DFT results

1. amorphous InGaZnO4 with a low mass density of 5.53 g cm⁻³, O atom (bonded to 1 In, 1 Ga and 1 Zn; 2.95 Å from the defect) at interstitial H (charge -1; as H on metal; nearest metals Ga at 1.6 Å, In at 2.5 Å, In at 2.5 Å, Zn at 2.6 Å and Ga at 2.6 Å): HSE06 on r2SCAN geometries (remark: such values missed their lab check; a learned potential made the glass; usually not the lowest form at this charge) oxygen-17 quadrupolar coupling C_Q 6.13 MHz